Simulation summary

| compound | symmetry | case | functional | remark | result | expt. |
|---|---|---|---|---|---|---|
| RuMn | Pnma | - | r²SCAN+SOC | - | magnetocrystalline anisotropy energy per unit volume 0.69 MJ/m³; magnetic anisotropy energy (MAE) 0.12 meV per magnetic atom | - |
| Cr3MnCu2Se8 | R-3m | - | r²SCAN+SOC | - | orbital contribution to the Mn magnetic moment with spins oriented along the c axis 0.022 μ_B; orbital contribution to the Cr magnetic moment with spins oriented along the c axis -0.004 μ_B; orbital moment per Mn atom (M ∥ a) 0.024 μ_B; orbital moment per Cr atom (M ∥ a) -0.006 μ_B | - |
| OsAlBaO6 | P312 | - | r²SCAN | - | EFG asymmetry parameter η at the Al site 0.18 | - |
| HgRbCsCl4 | P21/m | - | r²SCAN+rVV10 | - | Hg-site Vzz 11.3 ×10²¹ V/m²; EFG asymmetry parameter η at the Hg site 0.78; size of the Hg NMR quadrupolar coupling CQ 105 MHz; highest Hg NQR frequency 57.8 MHz | - |
| CaFe2O4-type SrY2O4(001) covered by tetragonal NbAs(001) | - | - | r²SCAN+rVV10 with HSE06 band edges | this method failed a lab check: a barrier's change between two metals on one substrate | electron barrier height 2.63 eV; hole barrier height 2.67 eV | - |
| MnMoV2 | P4/mmm | - | r²SCAN+SOC | - | magnetocrystalline anisotropy energy per unit volume -0.48 MJ/m³; magnetic anisotropy energy (MAE) -0.056 meV per magnetic atom | - |
| BiRhSe | P213 | Se vacancy | DD-RSH-CAM | - | charge-state transition level (2+/+) referenced to the VBM 0.01 eV; charge-state transition level (2+/+) under the CBM 0.52 eV; charge-state transition level (+/0) referenced to the VBM 0.05 eV; charge-state transition level (+/0) under the CBM 0.48 eV | - |
| In2CdSiAs4 | I-42m | - | r²SCAN+rVV10 and r²SCAN | - | hole polaron effective mass 0.41 m₀ | - |
| Mn2YSe4 | Cmcm | - | r²SCAN+SOC | - | orbital moment per Mn atom (M ∥ a) 0.016 μ_B; orbital contribution to the Mn magnetic moment with spins oriented along the c axis 0.016 μ_B | - |
| PdSeO3 | C2/m | interstitial Pd | r²SCAN+rVV10 with HSE06 band edges | - | charge-state transition level (2+/+) referenced to the VBM 0.04 eV | - |
| GaSc4GeN2 | P-6m2 | - | r²SCAN | - | daylight transmission at 10 nm thickness 32 % | - |
| Cr4CoIr3 | I4/mmm | - | r²SCAN+SOC | - | magnetocrystalline anisotropy energy per unit volume 4.65 MJ/m³; magnetic anisotropy energy (MAE) 0.61 meV per magnetic atom | - |
| CoRhIr | Imm2 | - | r²SCAN | - | Ir-site Vzz -4.34 ×10²¹ V/m²; EFG asymmetry parameter η at the Ir site 0.81; size of the Ir NMR quadrupolar coupling CQ 85.6 MHz; highest Ir NQR frequency 47.2 MHz | - |
| BaCoNiGe2 | I-4m2 | - | r²SCAN+SOC | - | magnetocrystalline anisotropy energy per unit volume 0.087 MJ/m³; magnetic anisotropy energy (MAE) 0.055 meV per magnetic atom | - |
| chalcopyrite silver gallium diselenide | - | native Ga interstitial, under the most favorable growth conditions for the defect | r²SCAN with HSE06 band edges | further charges may be stable | defect formation energy ΔHD,q (q = +3, EF = EV) 0.44 eV; defect formation energy ΔHD,q (q = +1, EF = EV) 1.24 eV | - |
| rhombohedral lanthanum aluminum oxide | R-3c | Sr-on-La substitution neighboring a Sr-on-La substitution | HSE06 | the host may rearrange around Sr_La–Sr_La(+1) | charge-state transition level (+/0) referenced to the VBM 0.12 eV; charge-state transition level (+/0) under the CBM 5.35 eV | - |
| Zn2Co3La | P6/mmm | - | r²SCAN+SOC | - | orbital contribution to the La magnetic moment with spins oriented along the c axis -0.012 μ_B; orbital contribution to the Zn magnetic moment with spins oriented along the c axis 0.000 μ_B; orbital moment per La atom (M ∥ a) -0.020 μ_B; orbital moment per Zn atom (M ∥ a) -0.002 μ_B | - |
| Ca2ScSbO6 | P21/c | Sb vacancy | DD-RSH-CAM | further charges may be stable | charge-state transition level (-/5-) referenced to the VBM 3.62 eV; charge-state transition level (-/5-) under the CBM 3.87 eV | - |
| AgHgBr4 | C2/m | - | r²SCAN | - | Curie–Weiss temperature -25 K | - |
| C | Fd-3m | Sn on C's site, in the growth that favours it most | r²SCAN with HSE06 band edges | - | defect formation energy ΔHD,q (q = 0, EF = EV) 13.80 eV | - |
| PbO2 | C2/m | holes | HSE06+SOC | - | Seebeck coefficient at 900 K and a carrier concentration of 1e+18 cm⁻³ -337 μV/K; Seebeck coefficient at 900 K and a carrier concentration of 1e+19 cm⁻³ 310 μV/K; Seebeck coefficient at 900 K and a carrier concentration of 1e+20 cm⁻³ 453 μV/K; Seebeck coefficient at 900 K and a carrier concentration of 1e+21 cm⁻³ 262 μV/K | - |
| AgInS2 | Pna21 | - | GW (G0W0@r²SCAN) | - | computed smallest valence-to-conduction band separation at the same k-point 1.87 eV; computed band gap with SOC 1.85 eV; computed min. direct gap (incl. SOC) 1.85 eV | band gap 1.96 eV (orthorhombic, single crystal) |
| PbC12N4H10Cl2 | P-1 | - | r²SCAN+SOC | - | Seebeck coefficient α at 900 K without doping -95 μV/K | - |
| Ga2SbP | I-42d | vacant P site | DD-RSH-CAM | further charges may be stable | charge-state transition level (+/-) referenced to the VBM 0.45 eV; charge-state transition level (+/-) under the CBM 1.19 eV; charge-state transition level (-/2-) referenced to the VBM 1.53 eV; charge-state transition level (-/2-) under the CBM 0.11 eV; charge-state transition level (2-/3-) referenced to the VBM 1.54 eV; charge-state transition level (2-/3-) under the CBM 0.09 eV | - |